r2SCAN predicts that Hf6ZrN7 (C2/m) (+2.4% biaxial strain in the (001) plane) has a density of states within about 0.4 eV of the Fermi level of 0.314 states/eV per atom, an energy relative to the unstrained cell of 21.43 meV/atom and a mean in-plane stress, positive in tension of 12.22 GPa.
LDA predicts that monoclinic In$_2$BrI (Cm, No. 8) ((001) in-plane biaxial strain of +2%) has a lattice constant a of 15.42 Å, a lattice constant b of 4.637 Å, a lattice constant c of 12.82 Å, a density of 5.738 g/cm³, a mean distance to the nearest neighbour of 3.073 Å and a shortest distance from Br to its first shell of neighbours of 2.975 Å.
PBE0 gives ZnSe a calculated smallest direct gap of 3.165 eV. Measurements on it find a band gap of 2.7 eV (p-type).
PBEsol gives HfTiO4 (R-3m) (at 10 GPa) a calculated band gap of 1.6 eV. As measured, HfTiO4 (orthorhombic, Pbcn) has an optical gap of 3.42 eV (film, annealed, indirect allowed transition, XPS Hf:Ti 0.38:0.62, optical absorption).
PBEsol gives orthorhombic Cd$_2$HgS$_2$Se (Imm2, No. 44) (remark: without LO-TO splitting) a highest zone-center phonon of 281 cm⁻¹.
PBEsol gives orthorhombic Mg$_7$ZnS$_8$ (Cmmm, No. 65) a density of 2.973 g/cm³, a mean distance to the nearest neighbour of 2.562 Å, a lattice constant a of 7.299 Å, a lattice constant b of 10.31 Å, a lattice constant c of 7.301 Å and a mean distance from the S site to its 6 nearest neighbours of 2.580 Å.
PBE predicts that trigonal Ga$_2$AlAs$_3$ (P3m1, No. 156) ((0001) in-plane biaxial strain of +1.6%) has a calculated smallest direct gap of 0.252 eV.
PBEsol gives a nanosheet of HfSnSe$_4$ (in-plane strain: -0.5%, biaxial) a work function of 5.7 eV.
PBEsol predicts that orthorhombic ZrTiO$_4$ (Cmmm, No. 65) (+4.5% [100]/[010] shear strain) has an energy relative to the unstrained cell of 2.990 meV/atom and a shear stress of 1.866 GPa.
PBE gives trigonal Al$_2$NP (P3m1, No. 156) a formation energy of -0.7 eV per atom.
PET-MAD-S 1.6 (machine-learned potential) predicts that a sheet of HfSnTe4 (remark: without LO-TO splitting) has a highest zone-center phonon of 176 cm⁻¹.
PBE gives orthorhombic Ba$_2$TiSnO$_6$ (Amm2, No. 38) (+2% strain along the [001] axis, no transverse cell relaxation) (remark: doubtful) a hole mass (harmonic mean over directions) of 1.224 m_e.